crystal  symmetry  case  method  ionization energy [eV]
Zn5SSe3Te  Imm2  (010) surface, 8.0 Å film  GGA-PBE  5.2
CuPt-ordered Al0.5Ga0.5As (11-20)  -  film 6.1 angstroms in thickness  GGA-PBE  5.2